Computed values

When MgIrF6 [R-3, #148] is calculated with DFT (r2SCAN), the volume is 12.5 A^3/atom.